DFT results

With DFT (PBEsol), we obtain for ScAgSSe (Cm, no. 8) a formation energy of -1.18 eV atom⁻¹. Calculations on SrZnAsF (P4/nmm) with PET-OMAD-S (machine-learned potential) yield a B0 of 57 GPa. Calculations on Na2LiRhH6 (P-3m1, no. 164) with PET-MAD-S 1.6 (machine-learned potential) yield a B0 of 22 GPa. With DFT (PBEsol), we obtain for ordered Ta3ZnGa0.5Al1.5 (C2, no. 5) a density of states within about 0.4 eV of the Fermi energy of 0.423 states/eV per atom, a maximum zone-centre vibrational frequency of the computational cell of 378.1 cm^-1 and a ΔE_mix vs. Amm2 Ta2ZnAl and Amm2 Ta2GaAl of -10.04 meV per atom. Calculations on Ta2Nb2CN (P3m1, no. 156) ((11-20)-plane biaxial strain: +2%) with PET-OMat-S (machine-learned potential) (remark: without LO-TO splitting) yield a highest optical phonon frequency at Γ of 615 cm^-1. With DFT (PBEsol), we obtain for half-Heusler ZrCoSb (F-43m) a maximum zone-centre vibrational frequency of the computational cell of 238.8 cm^-1. With DFT (r2SCAN), we obtain for NaClF (I4/mmm, no. 139) an εs of 6.2. Calculations on CuAlSnSe4 (I-4, no. 82) ((001)-plane biaxial strain: -2%) with hybrid DFT (HSE06) (remark: without LO-TO splitting) yield a highest optical phonon frequency at Γ of 362 cm^-1.